DFT results

Task: estimate the r²SCAN result for hexagonal wurtzite Al0.75Sc0.25N with 2.08% anion-site As doping (stress-free, one quasi-random Al36Sc12N47As cell) (remark: the same calculation in r2SCAN+rVV10 missed its lab check).
Answer: k_t² 13.5 %